DFT results

CsS2Sc (R3m) by DFT-PBEsol -> lowest optical phonon at the zone centre (negative if imaginary) 71.65 cm⁻¹
HfN4Zr3 (P4/mmm) by DFT-PBEsol -> lowest optical phonon at the zone centre (negative if imaginary) 122.7 cm⁻¹
RhSrZn (Pnma) by DFT-PBEsol -> lowest optical phonon at the zone centre (negative if imaginary) 50.32 cm⁻¹
Ti5Co6Cu (Immm) by EAM (force field) (remark: doubtful: it relaxed to a cell whose proportions differ from the given one's by over 8%) -> lowest optical phonon at the zone centre (negative if imaginary) 100.0 cm⁻¹